{"compound": "low-density a-InGaZnO4 model with ρ = 4.75 g·cm⁻³", "system": "O vacancy (charge +1)", "method": "HSE06 on r2SCAN geometries", "remark": "not checked against measurements; a learned potential made the glass; such forms are almost never the stable ones; some sites may ionize in a larger cell", "site-averaged root-mean-square width of the overall ESR hyperfine envelope from In, Ga and H nuclei (31 sites) [mT]": 284.9, "SD of the complete ESR hyperfine pattern from In, Ga and H (minimum of 31 sites) [mT]": 53.1, "σ of the entire EPR pattern (In, Ga and H hfs), max of 31 sites [mT]": 718.2, "standard deviation (1σ) across 31 sites of the overall rms ESR linewidth from In, Ga and H hyperfine coupling [mT]": 170.3}